DFT results

| Crystal | Case | Method | Remark | Result |
|---|---|---|---|---|
| Cl-terminated Si(110) | reaction GeH4(g) + Cl* → H* + GeH3Cl(g) (exchange with a surface group; the two bonds swap partners) at a surface Si atom, periodic surface cell, 1.25 nm² | transition-state theory on ωB97M-V//r²SCAN+rVV10 | not checked against measurements; includes the strain of a crowded layer | log₁₀ of the rate of crossing the barrier from the gas, per free site, in s⁻¹, at p = 1 Torr and T = 400 °C -15.0; log₁₀ of the rate of crossing the barrier from the gas, per free site, in s⁻¹, at p = 1 Torr and T = 600 °C -10.9; log₁₀ of the rate of crossing the barrier from the gas, per free site, in s⁻¹, at p = 1 Torr and T = 800 °C -8.3; log₁₀ of the rate of crossing the barrier from the gas, per free site, in s⁻¹, at p = 1 Torr and T = 1000 °C -6.5; log₁₀ of the first-order rate constant for reaction from the adsorbed state, in s⁻¹, at 400 °C -7.6 |
| reaction of HCl with Ge(OH)2F–OGe(OH)3 (model compound for GeO2) that cleaves the Ge–O linkage in aqueous solution | reactants plus 3 explicit H2O, preformed etchant complex conc. 1 M, associative mechanism | ωB97M-V/C-PCM//B3LYP-D4 | this method missed its lab check | Gibbs free energy of the product complex relative to the separated reactants at 25 °C 8.9 kJ mol⁻¹ |